First-principles data

| formula | space group | functional | volume [Å³/atom] |
|---|---|---|---|
| tetragonal RbPtGe2Sb | I4mm | r2SCAN+rVV10 | 23.3 |